First-principles data

DFT-HSE06 run on Ta2Au (I4/mcm), on the lattice of Zr2Au finished: density of states within about 0.2 eV of the Fermi level = 0.711 states/eV per atom
HISS+SOC run on AcZn2PAs4 (I-42m) (remark: doubtful: the gap is so narrow that the bands may be crossed or inverted) finished: calculated band gap = 0.11 eV
BEEF-vdW run on 1T-niobium(IV) selenide finished: density of states within about 0.2 eV of the Fermi level = 0.641 states/eV per atom, mean Fermi velocity = 4.264 10⁵ m/s
DFT-r2SCAN run on 2H-SiC (P63mc), started as wurtzite finished: shear modulus (Hill average) = 202.4 GPa, Young's modulus (Hill average) = 468.5 GPa, elastic constant C11 = 535.5 GPa, elastic constant C12 = 105.9 GPa, elastic constant C13 = 47.42 GPa [lab value: SiC (hexagonal, P63mc): Young's modulus 480 GPa (293 K); SiC (phase not stated): shear modulus 200 GPa (ceramic)]
BEEF-vdW run on Ba2CdGa2O6 (C2/m) finished: mean electron effective mass = 0.36 electron masses
PET-OMAD-S (machine-learned potential) run on Ga2Al2N3P (Cmm2) (remark: without LO-TO splitting) finished: highest zone-center phonon frequency = 612 cm⁻¹
DFT-HSE06 run on Ga2Al2PSbAs2 (Fmm2) finished: hole mass (harmonic mean over directions) = 0.209 m_e, energy of mixing from Ga2Al2PAs3 and Ga2Al2PSb3 in the Fmm2 structure = 11.25 meV/atom
rMS-RPBEl run on ZrAgGa (F-43m) finished: volume = 20.4 Å³ per atom